HSE06 ΔSCF on r2SCAN geometries run on amorphous In-Ga-Zn oxide (In:Ga:Zn = 1:1:2), O atom (of a hydroxyl; neighbours In at 2.18 Å (which has 6 O), In at 2.19 Å (6 O); H at 0.970 Å; 0.97 Å from the defect) at interstitial H (charge +1; as a hydroxyl; nearest metals In at 2.7 Å, In at 2.8 Å, Zn at 2.9 Å, Zn at 2.9 Å and Ga at 3.1 Å) (remark: a learned potential made the glass; without the cell's charged background, about 0.2 eV higher per unit of positive charge) finished: oxygen 1s core-level binding energy minus its mean value in the film without defects = 1.00 eV
PBEsol ΔSCF on HSE06 geometries run on a-ZrO2/a-Al2O3 stack, O atom (bonded to 3 Zr at 2.07 to 2.23 Å; 3.2 Å from the defect's centre; 5.9 Å into the amorphous ZrO2 from the other interface) at an O vacancy (charge 0; 5.7 Å into the amorphous ZrO2 from the interface) in a stack (remark: atoms' shifts narrowly missed their lab check; one small model of the interface; includes a wider rearrangement of the stack) finished: O 1s BE shift (reference: mean peak position inside the amorphous ZrO2, defect absent) = -0.09 eV, O 1s initial-state shift with respect to the average binding energy in the interior of the amorphous ZrO2 without the defect = -0.02 eV, O 1s CLS, screening part (ref. mean line inside defect-free a-ZrO2) = -0.07 eV
r2SCAN ΔSCF run on ZrSiO4 (I41/amd), F on O's site next to a vacancy of O, charge +1, atom: O with 1 Si at 1.65 Å and 2 Zr at 2.14 to 2.25 Å, 2.4 Å from the defect (remark: such values missed their lab check) finished: O 1s core-level shift relative to the perfect crystal = 0.42 eV, O 1s initial-state CLS vs. defect-free bulk = 0.51 eV, final-state relaxation contribution to the O 1s BE shift from the perfect-lattice value = -0.09 eV
HSE06 ΔSCF on r2SCAN geometries run on hexagonal germania, germanium-site phosphorus complexed with a germanium vacancy defect (P_Ge–Vac_Ge), charge -1, atom: O with 1 P at 1.47 Å, 1.5 Å from the defect (remark: such values missed their lab check) finished: O 1s core-level shift relative to the perfect crystal = -2.08 eV
HSE06 ΔSCF run on Al2O3 on In0.5Ga0.5As(001) with cation termination, O atom (bonded to 1 Si at 1.57 Å and 1 Al at 1.90 Å with an angle of 151°; bonded to the added Si; 0.4 Å into the amorphous Al2O3 from the interface) at a Ga dangling bond (backed by two As and one O) with Si in place of the Ga (charge +2; 0.9 Å into the In0.5Ga0.5As from the interface) in a stack (remark: atoms' shifts narrowly missed their lab check; one small model of the interface; the alloy is an ordered stand-in; includes a wider rearrangement of the stack; the defect has rebonded away from its first site) finished: change in the same atom's O 1s binding energy on introducing the defect = 1.24 eV
r2SCAN ΔSCF run on gallium zinc oxide (amorphous, 5 Ga per 1 Zn), O atom (of a hydroxyl; neighbours Ga at 1.90 Å (which has 4 O), Ga at 1.90 Å (4 O); H at 0.969 Å; 0.97 Å from the defect) at interstitial H (charge +1; as a hydroxyl; nearest metals Ga at 2.5 Å, Ga at 2.5 Å, Ga at 2.8 Å, Zn at 3.1 Å and Zn at 3.3 Å) (remark: a learned potential made the glass; without the cell's charged background, about 0.2 eV higher per unit of positive charge) finished: oxygen 1s core-level binding energy minus its mean value in the film without defects = 2.09 eV
RPBE ΔSCF on r2SCAN+rVV10 geometries run on bare Co(0001), O atom (bonded to C, and to 2 Co of the surface) of intact adsorbed tricarbonyl(1,3-cyclohexadiene)ruthenium, coverage 1.19 per nm² (remark: not checked against measurements) finished: core-level O 1s binding-energy shift (relative to O bonded to C in gaseous Ru(chd)(CO)3, after adding the adsorbate-free surface's work function) = -2.75 eV
r2SCAN ΔSCF run on monoclinic hafnia (P21/c, #14), hafnium-site magnesium complexed with hafnium-site scandium (Mg_Hf–Sc_Hf), charge -1, atom: O with 1 O at 1.50 Å, 1 Mg at 2.05 Å and 1 Hf at 2.20 Å, 2.1 Å from the defect (remark: such values missed their lab check) finished: O 1s BE shift referenced to the same crystallographic site in the pristine host = 1.94 eV, O 1s core-level shift with respect to the site-averaged pristine bulk value = 1.70 eV, O 1s initial-state CLS vs. the equivalent site in defect-free bulk = 1.79 eV, final-state relaxation contribution to the O 1s BE shift from the perfect-lattice value at the same site = 0.15 eV
HSE06 ΔSCF run on SiO2 on Si0.75Ge0.25(110) strained to Si, O atom (bonded to 2 Si at 1.62 Å with an angle of 138°; 2.2 Å from the defect's centre; 1.8 Å into the amorphous SiO2 from the interface) at a Si dangling bond (backed by two O and one Si) with added Cl (charge 0; 1.8 Å into the amorphous SiO2 from the interface) in a stack (remark: atoms' shifts narrowly missed their lab check; one small model of the interface) finished: O 1s BE shift (reference: mean peak position inside the amorphous SiO2, defect absent) = -0.43 eV
r2SCAN ΔSCF on HSE06 geometries run on amorphous Al2O3 film on a β-Ga2O3(-201) substrate, O atom (bonded to 3 Al at 1.71 to 1.95 Å; 2.1 Å from the defect's centre; 0.9 Å into the amorphous Al2O3 from the interface) at an O vacancy (charge +2; 1.9 Å into the amorphous Al2O3 from the interface) in a stack (remark: atoms' shifts narrowly missed their lab check; one small model of the interface; the glass has partly ordered) finished: change in the same atom's O 1s binding energy on introducing the defect = 1.18 eV
HSE06 ΔSCF on r2SCAN geometries run on hafnium silicate (I41/amd, #141), oxygen-site nitrogen complexed with an oxygen vacancy defect (N_O–Vac_O), charge +3, atom: O with 1 N at 1.57 Å, 1 Si at 1.72 Å and 1 Hf at 2.16 Å, 1.6 Å from the defect (remark: such values missed their lab check) finished: O 1s core-level shift relative to the perfect crystal = 3.01 eV
r2SCAN ΔSCF on r2SCAN+rVV10 geometries run on bare wurtzite ZnO(10-10), O atom (bonded to H and C, and to Zn of the surface; donating an H bond to O) of intact adsorbed EtOH, coverage 0.75 per nm² (remark: not checked against measurements) finished: O 1s core-electron binding-energy shift with respect to O bonded to H and C in gaseous C2H5OH = -0.84 eV, initial-state part of the O 1s shift (relative to O bonded to H and C in gaseous EtOH) = 1.32 eV, final-state (screening) part of the O 1s shift (relative to O bonded to H and C in gaseous EtOH) = -2.16 eV